amorphous InGaZnO4 of low density (5.53 g/cm³), In atom (neighbours O at 2.11, 2.15, 2.18, 2.21, 2.21 and 2.24 Å; nearest metal Ga at 2.94 Å; 4.65 Å from the defect) at an O vacancy (charge +1; the missing O was bonded to 2 Ga and 3 Zn; nearest metals Ga at 1.6 Å, Zn at 2.3 Å, Zn at 2.4 Å, Ga at 2.4 Å and Zn at 2.4 Å) / r2SCAN meta-GGA (remark: a learned potential made the glass; this form is never the stable one in HSE06) / atomic s spin population ρs in the PAW sphere: 0.003 electrons / α minus β p-electron population in the atom's PAW sphere: 0.001 electrons / atomic d spin population ρd within the PAW radius: 0.001 electrons